Calculated properties

LDA predicts that InAlB<sub>2</sub>N<sub>4</sub> (space group Cm, monoclinic) has an energy of formation of -0.86 eV per atom. r2SCAN+rVV10 predicts that a two-dimensional (2D) nanosheet of rhombohedral BN (1-layer slab) has an ionization potential of 6.04 eV.